First-principles data

* adsorbed NH on the silicon-terminated (210) surface of TiSi (indexed with b < c < a): r2SCAN+rVV10//rev-vdW-DF2 (remark: the same calculation in rev-vdW-DF2 missed its lab check) formation energy w.r.t. NH3(g) + H2(g) -0.93 eV
* interstitial O in a non-crystalline In-Ga-Zn mixed oxide (In:Ga:Zn = 2:1:1 by moles of metal), site geometry at q = 0: peroxide, O(1)–Ga 2.05 Å, O(1)–In 2.49, 2.60 Å, O(2)–In 2.15, 2.21 Å, E_F = E_C, ½O2 reference: HSE (remark: a learned potential made the glass; not checked against measurements, and a related check on crystals missed; one site in one model) E_f (q = -2) -0.70 eV
* interstitial H near the interface of Al2O3 on GaN(0001), 2.5 Å into the GaN from interface 1, the Ga face, (0001), of GaN against Al2O3, bonded to 1 N at charge +1, bonded to 2 Ga at charge -1, Fermi level at the VBM of GaN, against H2 molecules: HSE (remark: one site in one model; not checked against measurements) E_f (q = 0) 2.93 eV, E_f (q = -1) 4.69 eV
* Ru(Me-amd)2(CO) adsorbed on Al-terminated RuAl(100), Me-amd: N,N'-dimethylacetamidinate: optB88-vdW//rev-vdW-DF2 (remark: the same calculation in rev-vdW-DF2 missed its lab check) formation energy with Ru(s), CH4(g), NH3(g), H2O(g) and H2(g) as reference species 6.36 eV
* BN(C(CH3)(NCH3))(CH3) adsorbed on Ru(0001): r2SCAN+rVV10//rev-vdW-DF2 (remark: the same calculation in rev-vdW-DF2 missed its lab check) formation energy w.r.t. BH3(g) + NH3(g) + CH4(g) + H2(g) 1.05 eV
* Al(CH3)2BrCl adsorbate on Al3Ta(110), Al-terminated: RPBE//rev-vdW-DF2 (remark: the same calculation in rev-vdW-DF2 missed its lab check) formation energy with Al(s), HBr(g), CH4(g), HCl(g) and H2(g) as reference species -1.73 eV
* SiClF2 adsorbed on Ru/Si-terminated CsCl-type RuSi(110): r2SCAN+rVV10//rev-vdW-DF2 (remark: the same calculation in rev-vdW-DF2 missed its lab check) formation energy w.r.t. HF(g) + SiH4(g) + HCl(g) + H2(g) -4.97 eV
* nitrogen incorporated in place of oxygen in a low-density amorphous InGaZnO4 network (mass density 5.53 g/cm³), mean over sites, Fermi level at the conduction band minimum, against ½N2 and ½O2: r²SCAN (remark: a learned potential made the glass; not checked against measurements, and a related check on crystals missed; a single hole may be bound too weakly) E_f (q = 0) 4.57 eV
* Ti(CH3CH(CH3)OH)(CH3CH(CH3)O)2(NH) adsorbed on N/Ti-terminated TiN(100): rev-vdW-DF2 (remark: this method missed its lab check) formation energy with Ti(s), CH4(g), H2O(g), NH3(g) and H2(g) as reference species 0.48 eV
* Al(Me-amd) adsorbed on Al/Sc-terminated Al3Sc(111), Me-amd: N,N'-dimethylacetamidinate: rev-vdW-DF2 (remark: this method missed its lab check) formation energy taking Al(s), CH4(g), NH3(g) and H2(g) as the reference states 2.88 eV
* (O2)_i in a-InZnO (In:Zn = 2:1), at the edge of a void, where it stays an S = 1 O2 molecule at net charge 0, neither O attached to a metal, electron chemical potential at the CBM, O2 gas reservoir: r²SCAN (remark: a learned potential made the glass; not checked against measurements, and a related check on crystals missed; without dispersion; one site in one model) E_f (q = 0) 0.17 eV, E_f (q = -1) -0.29 eV
* Ir(C2H4)(CO)3/IrAl(110) with mixed Al/Ir termination: RPBE//rev-vdW-DF2 (remark: the same calculation in rev-vdW-DF2 missed its lab check) formation energy taking Ir(s), CH4(g), H2O(g) and H2(g) as the reference states 6.85 eV